DFT results

r2SCAN gives the (110) surface of Ir2AuZn3 (space group P4/mmm) (4.4 Å film) an average nearest-neighbor distance of 2.605 Å, a slab thickness between the outermost nuclei of 2.809 Å and a minimum nearest-neighbour distance of 2.578 Å.